Computed values

With PBEsol, we obtain for Fr₅BrClI₃ (space group P1, triclinic) (ordered, space group P1, 40% unlike pairs) an energy relative to the Cm order with 37% unlike pairs of 0.040 meV/atom.